Computed values

Compound, Space group, System, Functional, Density of states within about 0.4 eV of the Fermi level [states/eV per atom], Spin polarisation near the Fermi level [%], Net spin moment of the cell [μB], Largest spin moment on one atom [μB]
CoCuAl, P21/m, "neutral Co vacancy, 24-atom cell", rMS-RPBEl, 0.483, -39.05, 11.01, 1.693